Simulation summary

BiGaCo2Nb2 (space group I-42d, No. 122) by vdW-DF2 (remark: doubtful) → electron effective mass 0.47 m₀